Calculated properties

hybrid DFT (HSE06) run on alpha-gallium nitride, Fe–vacancy defect pair (Fe_Ga–V_N), charge +1, spin 5/2, about Cs symmetry, nucleus: Ga with 4 N at 1.94 to 1.97 Å, 3.18 Å from the atom with the most spin, mean of 2 alike finished: ⁶⁹Ga quadrupolar coupling constant CQ = 7.52 MHz, electric field gradient asymmetry parameter = 0.42, integrated spin magnetization in the atom's Voronoi volume = 0.009 electrons, spin-up minus spin-down s occupation in the atom's PAW sphere = 0.002 electrons, local p-channel spin population (PAW-sphere projection) = 0.005 electrons, atomic d spin population ρd (PAW sphere) = 0.004 electrons
DD-PBE0 on HSE06 geometries run on β-gallium oxide (space group C2/m), O self-interstitial, charge -1, spin 1/2, about Ci symmetry, nucleus: Ga with 6 O at 1.87 to 2.11 Å, 3.43 Å from the atom with the most spin, mean of 2 alike (remark: this charge is never the stable one) finished: ⁶⁹Ga quadrupolar coupling constant CQ = -21.1 MHz, integrated spin magnetization in the atom's Voronoi volume = -0.001 electrons
DD-PBE0 on HSE06 geometries run on InGaZnO4 (IGZO) (space group P2/m), Si–O defect pair (Si_Ga–O_i), Ga and Zn ordered in rows, charge 0, spin 1/2, about C1 symmetry, nucleus: Ga with 5 O at 1.83 to 2.16 Å, 3.46 Å from the atom with the most spin (remark: this charge is never the stable one) finished: ⁶⁹Ga quadrupolar coupling constant CQ = -28.1 MHz, integrated spin magnetization in the atom's Voronoi volume = -0.001 electrons